Simulation summary

SrMg$_2$Se$_3$ (#164) by a fit to the RPA's screening (on r2SCAN's bands) -> inverse range of the dielectric screening 1.22 Å⁻¹
ZrZnGe (#62), (001) slab by r2SCAN meta-GGA -> surface formation energy 1.4 J m⁻²
(NH$_4$)$_6$K$_3$Mg$_7$Ru$_2$F$_{27}$ (#147), (10$\bar{1}$0) slab by r2SCAN meta-GGA -> surface formation energy 0.7 J m⁻²
Zr$_2$N$_2$Te (#139) by r2SCAN+rVV10 -> calculated E$_g$ 0.2 eV